Calculated properties

SOGGA gives CaPdZn2Ge [C2] a density of states within about 0.4 eV of the Fermi level of 0.464 states/eV per atom.

PBEsol predicts that the (10-10) surface of FeCo3 [P-3m1] (4.2 Å film) has a surface energy of 2.79 J/m².

LDA gives Mo substituting for Ti in TiS2 [I41/amd] (1 in 8) (remark: doubtful: it includes the strain energy of another functional's geometry) a substitution energy of 2.17 eV.

PBEsol predicts that BaCaIrGa [R3m] has an energy of formation of -0.41 eV per atom.

PBEsol predicts that a (100) film of Pd8Au3 (about 8 Å thick ({510} on the underlying cubic axes), with Ni for the outermost Pd) has a mean distance to the nearest neighbour of 2.651 Å, a height between the outermost atoms of 7.280 Å and a distance from a replaced site to the nearest atom of the rest of the film of 2.422 Å.

PET-OMat-S (machine-learned potential) gives Mg2Cd4Te3Se3 [P1] a bulk modulus of 39 GPa.

HSE06 gives Fr2AgInCl6 [Fm-3m] a calculated widest gap near the Fermi level of 2.612 eV and a calculated gap between filled and empty levels of 2.612 eV.

HSE06 predicts that the (110) surface of Ta3Pt4 [I4/mmm] (9.5 Å film) (remark: doubtful: it includes the strain energy of another functional's geometry) has a surface energy of 2.10 J/m².

OFR2 predicts that the (0001) face of Co2Sn3 [P63/mmc] (12.6 Å film) has a work function of 4.19 eV.

r2SCAN gives the (100) surface of Ruddlesden-Popper Ba2SnO4 [I4/mmm] (10.4 Å film) an ionization potential of 4.15 eV.

PBEsol predicts that the (11-20) surface of BaAuSn [P-6m2] (7.3 Å film) has a work function of 3.40 eV.

vdW-DF-C09 gives the (0 0 1) face of Hf2Sn [I4/mmm] (14.4 Å film) a density of states within about 0.2 eV of the Fermi level of 1.171 states/eV per atom.